Simulation summary

Task: estimate the DFT-r2SCAN result for Mn3O8RbTi in Cm, monoclinic.
Answer: density 3.54 g cm⁻³, formation energy ΔEcp relative to the most competing phases 56 meV per atom and energy of cohesion 5.23 eV per atom

Task: estimate the DFT-HSE06 result for rhombohedral aluminium carbide.
Answer: net spin moment 0.00 μB/atom

Task: estimate the DFT-PBE result for LiPuSb in P63/mmc, hexagonal.
Answer: formation energy -0.66 eV per atom

Task: estimate the DFT-HSE06 result for O2RbY in R-3m, rhombohedral.
Answer: calculated VBM–CBM gap 5.15 eV

Task: estimate the DFT-HSE06 result for MgPt2Ra in I4/mcm, tetragonal.
Answer: calculated VBM–CBM gap 0.00 eV

Task: estimate the DFT-r2SCAN result for FeNiSi2U in P4/nmm, tetragonal.
Answer: density 9.23 g cm⁻³, energy of cohesion 5.38 eV per atom and N(EF) 0.653 per eV per atom

Task: estimate the DFT-HSE06 result for Ba2(OH)4·3H2O in Pm.
Answer: calculated direct band gap 5.55 eV

Task: estimate the DFT-r2SCAN result for Fe2Ga2MgN5 in C2, monoclinic.
Answer: largest local moment 3.31 μB, volume magnetization μ0M 0.10 T and FM stabilisation energy against the most favourable competing order -293 meV per magnetic atom